Computed values

At the PBEsol level, Th2Sb2AsS [#99] shows a mean atomic volume of 24.9 Å3/atom.
At the r2SCAN+rVV10 level, CaNi2P2 [I4/mmm] shows a magnetic moment of 0.00 μ_B/atom.
At the r2SCAN level, CaAl2Se4 [#74] shows a formation energy of -1.40 eV atom⁻¹.
At the r2SCAN+rVV10 level, ordered Ga0.5Al0.5F2 [#123] shows a calculated density of 3.63 g/cm3, an E_hull (compound itself excluded from the hull) of 181 meV per atom and an E_coh of 4.80 eV atom⁻¹.
At the r2SCAN level, LiIrSe2 [P-3m1] (remark: without LO-TO splitting) shows an ω_max(Γ) of 284 cm^-1.
According to r2SCAN, CaNiAl2 [#63] has a ρ_ph(300 K) along the best-conducting direction (r2SCAN) of 11.43 uOhm cm, a r2SCAN electrical resistivity anisotropy ratio (max/min) of 2.48, a phonon-limited resistivity at 77 K from the Ziman formula (r2SCAN) of 1.85 uOhm cm, a r2SCAN relative temperature coefficient of the electron-phonon resistivity, d(ln ρ)/dT, at 300 K of 0.382 % per K, a Drude mean free time of electrons at 300 K from the r2SCAN functional of 14.7 fs and a plasma energy ħω_p (r2SCAN) of 4.67 eV.
At the r2SCAN+rVV10, from the Fermi surface level, Fe3Pt2Cu [#65] shows a mean plasma frequency of 5.66 eV.
At the a learned potential level, NbTc2Ge [Fm-3m] (pair: Ge Nb) shows a minimum MLIP antisite pair formation energy (cells relaxed with the MLIP, not with DFT) of 0.40 eV and a MLIP energy of the most stable alternative ordering relative to the crystal (smallest cells, or any cell if clearly below the crystal, relaxed with the MLIP but not DFT) of -1 meV per atom.
According to an independent-particle absorption spectrum (r2SCAN, shifted to HSE06's gap), CuH [#186] (remark: by direct transitions alone, 0.93 eV above the indirect gap) has a photon energy at α = 1 × 10⁴ cm⁻¹ of 2.43 eV.
At the r2SCAN level, K2GeBr6 [#225] shows a mean atomic volume of 31.4 Å3/atom.
According to r2SCAN+rVV10, Ba2SbI [#194] has a mean atomic volume of 45.6 Å3/atom.
According to r2SCAN, NaIr3O9 [#164] has a current spin polarization (I_maj − I_min)/(I_maj + I_min) of -75 %, a minimum plasma energy ħω_p over all directions of 2.30 eV, a max. eigenvalue of the ω_p tensor of 2.60 eV, a resistivity × mean free path (ρλ) of 30.7 10⁻¹⁶ Ω m², a ρ_0λ along the optimal transport axis of 27.7 10⁻¹⁶ Ω m² and a ρλ figure of merit along the least favorable axis of 32.5 10⁻¹⁶ Ω m².
At the r2SCAN+rVV10 level, HfClF3 [P-1] (remark: without LO-TO splitting) shows an ω_max(Γ) of 521 cm^-1.
According to PBE, Re3Ga [#194] has a mean atomic volume of 14.9 Å3/atom.
According to r2SCAN, CaZn2Al2 [#139] has a width of the energy window where the principal components of Re ε differ in sign of 0.00 eV, a C* (CIE L*C*h) of 3, a CIELAB L* of 80, a CIELAB red–green component of -3, a CIE b* of -2 and a lowest principal plasma energy of 6.00 eV.
At the r2SCAN level, M'-ErTaO4 (remark: 4f levels left out) shows a theoretical energy band gap of 4.60 eV.
According to PBEsol, Reuss's bound at 300 K, YRuSi3 [#107] has a bulk modulus in the Reuss approximation at 300 K calculated with the PBEsol functional of 127.2 GPa.
At the r2SCAN+rVV10 level, Cs2PbCl6 [Fm-3m] shows a pressure derivative of the average refractive index (dn/dP) of 58.10 10⁻³ per GPa, a largest stress-optical coefficient of 28.02 per TPa, a largest longitudinal-mode acousto-optic figure of merit of 83.45 10⁻¹⁵ s³/kg and a largest Brillouin scattering figure of merit n⁷p²/ρv of 529 10⁻⁹ m² s/kg.
At the r2SCAN+rVV10 level, BaMgSbF [#129] shows a magnetic moment of 0.00 μ_B/atom.
According to r2SCAN, RbSbClF3 [#121] has a magnetic moment of 0.00 μ_B/atom.
According to PBEsol, Y4PtTe3 [#221] has a mean atomic volume of 27.0 Å3/atom.
According to Boltzmann equation in PET-MAD, on a structure that the potential relaxed and DFT didn't, Na2Nb2TeS3 [P3m1] (temperature: 300) has a wave-like tunneling fraction of κ_L at 300 K from the Boltzmann transport equation with a machine learning potential of 2 %, a proportion of heat-carrying phonon scattering due to 4-phonon interactions at 300 K (Peierls-Boltzmann equation, machine-learning force field) of 7 % and a thermal-conductivity-weighted median phonon mean free path at 300 K from the BTE with a machine-learning interatomic potential of 28.4 nm.
According to r2SCAN+rVV10 with independent particles and HSE06's gap, at 589 nm, CsBrCl4 [#140] has a birefringence at 589 nm (if below the direct band gap) of 0.326 and a sub-direct-gap refractive index n(589 nm) of 2.08.
According to r2SCAN, from the optical spectrum, B2 RuAl [Pm-3m] has a plasma frequency of the Drude term of 8.02 eV.